When Sr3LaAl8 (Pmmn) is calculated with a learned potential, on a structure that the potential relaxed and DFT didn't, the volume by a learned potential, on a structure that it relaxed and DFT didn't is 26.12 Å³ per atom, the formation energy by a learned potential, on a structure that it relaxed and DFT didn't is -0.312 eV per atom and the energy above rivals by a learned potential, on a structure that it relaxed and DFT didn't is 53 meV per atom.